DFT results

* Ca₃La₃Rh₃PdPt₂ in C2: PET-OMat-S (machine-learned potential) formation energy from the elements -0.75 eV atom⁻¹
* Y2HfIn2 in Immm: AM05 (remark: doubtful: it includes the strain energy of another functional's geometry) formation energy from the elements -0.25 eV atom⁻¹
* ordered Fe₂Sb₀.₇₅As₀.₂₅ in I4mm: HSE06 formation energy from the elements -0.01 eV atom⁻¹
* CuAgZnSiSe₄ in I4̄: PET-MAD-S 1.6+D3(BJ) (machine-learned potential) formation energy from the elements -0.44 eV atom⁻¹
* Ba2SrMg in F-43m: LAK formation energy from the elements 0.05 eV atom⁻¹
* CsNaHgSe₂ in I4̄m2: vdW-DF-C09 formation energy from the elements -1.02 eV atom⁻¹
* InGa2AlN2P2 in Pm: r2SCAN formation energy from the elements -0.37 eV atom⁻¹
* ZrTe₂Cl₂ in C2/m: vdW-DF3-opt1 formation energy from the elements -1.26 eV atom⁻¹
* Mg₂Zn₃Se₃Te₂ in R3m: HSE06 formation energy from the elements -0.92 eV atom⁻¹
* TiPtCu in P4/nmm: MACE-MPA-0 (machine-learned potential) formation energy from the elements -0.59 eV atom⁻¹
* TaNbPt in Fmmm: SevenNet-l3i5 (machine-learned potential) (remark: doubtful: it relaxed to a cell whose proportions differ from the given one's by over 8%) formation energy from the elements -0.40 eV atom⁻¹
* Ca₃Sn₂PbSe₆ in C2/m: PET-MAD-S 1.6 (machine-learned potential) formation energy from the elements -1.40 eV atom⁻¹
* In₃Al₄Sb₇ in R3m: PET-OMAD-S (machine-learned potential) formation energy from the elements -0.09 eV atom⁻¹
* Pb₆Se₃S₂ in C2/m: PBEsol formation energy from the elements -0.40 eV atom⁻¹
* K6Ag2IBr3 in C2: PBEsol formation energy from the elements -1.07 eV atom⁻¹
* Cr6PdPtN2 in Fm-3m: MACE-MPA-0 (machine-learned potential) formation energy from the elements -0.30 eV atom⁻¹